According to r2SCAN+rVV10, P63/mmc Zr2InN(0001) on P2/c LuTaO4(010) (remark: this method failed a lab check: work of separation) has a W_sep of 1.76 J/m². At the r2SCAN+rVV10 level, a film of CaGa2As2(11-20) on In4Te3(010) shows a W_sep of 0.51 J/m², a shortest nearest-neighbour distance across the interface of 2.67 Å and an interface dipole of -0.45 eV. According to r2SCAN+rVV10, a film of TiC(100) on TiSe2(0001) has a W_sep of 0.69 J/m², a shortest nearest-neighbour distance across the interface of 2.79 Å and a contact potential difference Φ(TiC) − Φ(TiSe2) of -0.86 eV. At the r2SCAN+rVV10 level, Fddd Sc2Se3(001) on Fm-3m Ar(100) shows a W_sep of 0.15 J/m², a shortest nearest-neighbour distance across the interface of 3.13 Å and an interface dipole of 0.65 eV.